## CuGePS [#160], evaluated at temperature T = 600 K
DFT-r2SCAN results
κ_lat: 8.1 W/(m·K)
lattice contribution to thermal conductivity in the isotopically pure limit: 8.2 W/(m·K)
lattice contribution to the thermal conductivity with 100 nm grains: 4.5 W/(m·K)
phononic thermal diffusivity: 3.7 mm²/s
C_V: 2.15 MJ/(m³ K)
heat-capacity-weighted anharmonic linewidth (% of frequency): 2.9

## MnPtGeO₆ [#163], evaluated at temperature T = 300 K
r2SCAN+U results
κ_lat: 15 W/(m·K)
lattice contribution to thermal conductivity in the isotopically pure limit: 15 W/(m·K)
lattice contribution to the thermal conductivity with 100 nm grains: 9.2 W/(m·K)
phononic thermal diffusivity: 4.8 mm²/s
C_V: 3.05 MJ/(m³ K)
heat-capacity-weighted anharmonic linewidth (% of frequency): 1.0

## AlRhF6 [R-3], at 600 K
DFT-r2SCAN results
κ_lat: 9.0 W/(m·K)
lattice contribution to thermal conductivity in the isotopically pure limit: 9.0 W/(m·K)
lattice contribution to the thermal conductivity with 100 nm grains: 6.9 W/(m·K)
phononic thermal diffusivity: 2.6 mm²/s
C_V: 3.47 MJ/(m³ K)
heat-capacity-weighted anharmonic linewidth (% of frequency): 2.8

## Sr₆CaSn(BO₃)₆ [#148], evaluated at temperature T = 300 K
DFT-r2SCAN results
κ_lat: 1.7 W/(m·K)
lattice contribution to thermal conductivity in the isotopically pure limit: 1.7 W/(m·K)
lattice contribution to the thermal conductivity with 100 nm grains: 1.4 W/(m·K)
phononic thermal diffusivity: 0.75 mm²/s
C_V: 2.25 MJ/(m³ K)
heat-capacity-weighted anharmonic linewidth (% of frequency): 3.1